Simulation summary

Calculations on vacancy-mediated vanadium diffusion in titanium carbosilicide (Ti3SiC2) (space group #194) (replacing silicon, with a silicon-site vacancy as its partner) with RPBE on r²SCAN geometries yield a magnetic moment of V in the lowest-energy state of 0 Bohr magnetons.

With r2SCAN meta-GGA, we obtain for an added V atom in ruthenium monosilicide (RuSi) (space group #221) (kick-out configuration on an Si site) an atomic magnetic moment of vanadium of 1.66 Bohr magnetons, an Ω_rel of 26.2 Å^3, a shortest vanadium-silicon distance of 2.59 Å and a shortest vanadium-ruthenium distance of 2.61 Å.